[DFT-LDA] silicon monotelluride (SiTe) (Cmc21), P21 starting geometry (remark: doubtful: it includes the strain energy of another functional's geometry): E − E(Cmc21) = 0.010 meV atom⁻¹
[OFR2] silicon phosphide (SiP) (C2/m) (remark: doubtful: it includes the strain energy of another functional's geometry): E − E(Cmc21) = 0.130 meV atom⁻¹